First-principles data

reaction AlH(CH3)2* + CuCl* → AlH(CH3)2Cl* + Cu* on Al/Cu-terminated θ-CuAl2(101) by rev-vdW-DF2 (remark: further bonds break past the saddle) => TS Cu···Cl distance (bond cleavage) 3.10 Å, r(Al···Cl) of the newly forming bond in the transition structure 2.95 Å, imaginary frequency of the transition state (magnitude, rigid slab) 45 cm⁻¹, net charge on the adsorbate at the saddle point (Bader partitioning) -1.87 e, ΔZPE‡ (forward) 0.00 eV
Ge_Ru in a-Ru37Ta37N26, site-averaged by PBEsol on r²SCAN geometries (remark: not checked against measurements; a learned potential made the glass; some hops differ from the host atom's; only 1 site gave a value; sites were chosen for an easy hop of the host's atom) => energy gained on bringing a Ru vacancy from far away to a neighbouring site -0.13 eV
β-Si3N4(0001) with 6.0 NH2 and 6.0 NH per nm², C atom (in a molecule with no bond to the surface; bonded to O and 2 C; one of 2 alike) of intact adsorbed 2,2,6,6-tetramethyl-3,5-heptanedione (enol), coverage 0.67 per nm² by r²SCAN on r²SCAN+rVV10 geometries (remark: less sure, as electrons probably drifted into a level that the hole pulls down) => q_Bader(C) with the core hole (hole charge included) -0.26 e, number of electrons gained by the adsorbate on core-hole formation from Bader analysis, which overestimates the charge transfer 0.09
4H-SiC, Pd_{Si}, 4H polytype, charge 0, spin 1, on the hexagonal site of Si, about Cs symmetry, nucleus: C with 3 Si at 1.85 Å and 1 Pd at 2.08 Å, 2.08 Å from the atom with the most spin by r²SCAN on HSE06 geometries (remark: the ground state is unsure) => local spin population from Voronoi analysis 0.327 electrons
one Zn atom adsorbed on O-covered TiN(111) (1 ML O at the positions of the next N plane) by RPBE (remark: the same calculation in r2SCAN+rVV10 missed its lab check on barriers; the search for paths was incomplete; an idealized termination) => lowest-barrier direction's hop activation energy 0.001 eV
HfO2 [Pca2_1, no. 29], Ti_{Hf}–H_{i} complex, charge -3, spin 1, about C1 symmetry, nucleus: Hf with 7 O at 2.06 to 2.23 Å, 3.37 Å from the atom with the most spin by r²SCAN on HSE06 geometries (remark: hardly checked against measurements for such a metal; the electron may be partly the host's own; the isotropic part lacks core polarization) => isotropic hyperfine coupling constant of ¹⁷⁷Hf 2.21 MHz, ¹⁷⁷Hf dipolar HFC A_dip (A∥ = A_iso + 2A_dip) 0.15 MHz
hexagonal La2O3 [P-3m1], Co on La's site, charge -1, spin 3/2, about C3v symmetry, nucleus: O with 5 La at 2.41 to 2.82 Å, 3.55 Å from the atom with the most spin, mean of 3 alike by HSE06 => oxygen-17 hyperfine interaction tensor eigenvalue closest to zero 0.08 MHz, ¹⁷O principal hyperfine coupling constant (middle by magnitude) 0.10 MHz, ¹⁷O A-tensor eigenvalue of largest magnitude -0.92 MHz, A_iso^core(¹⁷O) 0.11 MHz
α-cristobalite SiO2(101) surface with 4.9 single silanol groups/nm², reaction Zr-O-H* + Ti(OMe)4 → Zr-O-Ti(OMe)3* + MeOH (next cycle's ligand exchange; following O-H* + ZrCl4 → O-ZrCl3* + HCl and then O-ZrCl3* + H2O → O-ZrCl2(OH)* + HCl and then O-ZrCl2(OH)* + H2O → O-ZrCl(OH)2* + HCl and then O-ZrCl(OH)2* + H2O → O-Zr(OH)3* + HCl; the grafted Zr is bonded to one O and one OH of the surface), 1.63 nm² supercell by rev-vdW-DF2//r²SCAN+rVV10 (remark: r2SCAN+rVV10 missed its lab check on barriers) => reaction barrier with respect to the adsorbed initial state 0.79 eV, transition state energy E_TS referenced to the non-interacting reactants -1.11 eV, back-reaction barrier from the surface-bound products 0.75 eV, overall activation energy (maximum energy increase from any state to any later state, including desorption) 1.17 eV